compound, symmetry, system, method, remark, result, measured
ordered InP0.25As0.5Sb0.25, No. 25, -, PET-OMat-S (machine-learned potential), without LO-TO splitting, highest zone-center phonon frequency 285 cm⁻¹, -
ordered Ge0.25Si0.75O2, No. 5, -, LDA, -, mean electron effective mass 0.60 electron masses, -
Al4TeSeS2, P3m1, at 1.5 GPa, r2SCAN+D3(BJ), -, hole mass (harmonic mean over directions) 0.309 m_e, -
10H-ZnS, -, -, PBE, -, hole mass (harmonic mean over directions) 0.397 m_e, "ZnS (wurtzite, P63mc): hole mass = 0.6 m_e"
lithium titanium tungsten oxide Li2TiWO6, No. 25, -, PBE, -, lattice constant a 3.801 Å; lattice constant b 7.683 Å; lattice constant c 4.135 Å; density 4.697 g/cm³; mean distance to the nearest neighbour 1.841 Å, -
PtNiAl3 intermetallic, No. 156, (11-20) in-plane biaxial strain of -0.5%, PET-OMat-S (machine-learned potential), -, volume 15.0 Å³ per atom, -
ordered Ba0.5Sr0.5TiO3, No. 160, (0001) in-plane biaxial strain of -1%, rigid-ion Morse (force field), doubtful, volume 12.3 Å³ per atom, -
yttrium aluminum nitride YAl5N6, No. 164, -, r2SCAN, -, calculated smallest direct gap 1.595 eV, -
SnSi2O6, No. 5, uniaxial [100] strain of -1.5%, rigid-ion Morse (force field), doubtful: it relaxed to a cell whose proportions differ from the given one's by over 8%, volume 14.7 Å³ per atom, -
ordered Ba0.5Ca0.5TiO3, No. 123, uniaxial [110] strain of +0.8%, r2SCAN, -, mean electron effective mass 0.62 electron masses, -
ordered In0.2Sc0.8N, No. 87, -, r2SCAN+D3(BJ)-ATM, -, lowest optical phonon at the zone centre (negative if imaginary) 173.2 cm⁻¹; mean electronic relative permittivity 8.701, -
ScHS2, No. 36, -, PBE+D3(BJ), -, hole mass (harmonic mean over directions) 0.534 m_e, -